Computed values

## Cs3MoO3H3 in R3, +2% uniaxial strain along [1-100]
r2SCAN results
V/N: 21 Å^3/atom

## Sc2In2Al3N7 in Cm
r2SCAN results
cell length a: 9.768 angstrom
lattice parameter b: 4.439 angstrom
c-axis lattice parameter: 6.900 angstrom
calculated density: 5.597 g/cm³
nearest-neighbor distance averaged over all atoms: 2.074 angstrom
cell angle beta (conventional cell): 98.56 °

## Nb4Ge4BiSb3 in I4mm
PET-OMat-S (machine-learned potential) results
c44: 76.17 GPa
isotropic Poisson ratio (VRH): 0.261
longitudinal sound velocity vl (polycrystalline): 4.871 km/s
speed of sound (shear waves, polycrystal): 2.771 km/s
Debye temperature from elastic constants: 338.7 K

## Hf2PdN in Cmcm
LDA results
remark: doubtful: it includes the strain energy of another functional's geometry
ΔEf: -1.4 eV/atom

## BaSrPt in P4/nmm
WC results
DOS near EF (about ±0.2 eV): 0.622 states/eV per atom

## Nb3NiO8 in Cm
PBEsol+DMFT results
highest long-lived on-site d-electron moment in the paramagnetic (PM) phase: 1.873 μB
maximum equal-time d-shell moment: 1.914 μB

## Mo3Cr2 in P4/mmm, uniaxial strain ∥ [001]: +2.4%, transverse dimensions constant
PBEsol results
DOS near EF (about ±0.2 eV): 0.682 states/eV per atom
strain energy per atom: 11.00 meV/atom
uniaxial stress (+ tensile, − compressive): 10.75 GPa

## ordered ZrS0.4Se0.8Te0.8 in P3m1, with the lattice vectors of Pt5S2Se4Te4
r2SCAN+D3(BJ) results
nearest-neighbor distance averaged over all atoms: 2.638 angstrom
avg. NN distance at the Zr site (6 neighbors): 2.663 angstrom

## ordered AlP0.2Sb0.8 in I-4, at 3 GPa
PBEsol results
reciprocal of the direction-averaged inverse hole effective mass: 0.234 m₀

## CoPd5C2 in C2
HSE03 results
DOS near EF (about ±0.2 eV): 0.368 states/eV per atom

## Ta3Rh5 in Cmmm, under biaxial strain of -2.4% in the (010) plane
PBEsol results
DOS near EF (about ±0.2 eV): 0.810 states/eV per atom
strain energy per atom: 22.98 meV/atom
direction-averaged in-plane stress σip (positive for tension): -10.46 GPa

## ordered Ba0.5Ca0.5Mg2Bi2 in Cmme
r2SCAN results
reciprocal of the direction-averaged inverse hole effective mass: 0.273 m₀